1. ZnMn2Ti2O8 (space group Cmce): r2SCAN largest atomic spin magnetic moment 3.730 Bohr magnetons